First-principles data

crystal, symmetry, functional, cell volume per atom [A^3/atom]
H6 Ni5 Pu1, P3m1, r²SCAN, 8.2